Calculated properties

According to PBE, an isolated sheet of Si₄Ge₂As₃P₃ has an E_mix (reference: Ge₂AsP and Si₂AsP sheets of the same type) of 10.07 meV/atom.
According to RPBE, an isolated sheet of ordered Si₀.₅Ge₀.₅As₀.₅P₀.₅ (remark: doubtful: it includes the strain energy of another functional's geometry) has an E_mix (reference: Ge₂AsP and Si₂AsP sheets of the same type) of 7.073 meV/atom.